Computed values

Calculations on the reaction [C7H5O2]* + HfCl4 → Cl* + [C7H5O2]HfCl3* at a full inhibitor layer of benzoic acid (bound by PhCOOH → C7H5O2* + ½ H2; 5.4 per nm²) on clean Cu(111) (1.48 nm² cell) with optB88-vdW//r²SCAN+rVV10 (remark: not checked against measurements; a chelated product may be lower; includes a rearrangement of the surface) yield an adsorbed-product state energy with respect to the isolated reactants of -0.57 eV.
With transition-state theory on r²SCAN+rVV10, we obtain for tricarbonyl(trimethylenemethane)ruthenium adsorbed on a full inhibitor layer of butanethiol (bound by BuSH → C4H9S* + ½ H2; 6.1 per nm²), less one molecule per cell, on clean W(110) (1.48 nm² cell) (remark: not checked against measurements; the reference layer relaxed to a lower form; with estimated vibrations) an Arrhenius parameter E$_a$ of molecular desorption at 250 °C of 0.47 eV, a log10 of the frequency factor for molecular desorption in s⁻¹ at 250 °C of 17.6, a base-10 logarithm of the rate constant for desorption of the intact molecule in s⁻¹ at 150 °C of 11.9 and a base-10 logarithm of the rate constant for desorption of the intact molecule in s⁻¹ at 250 °C of 13.0.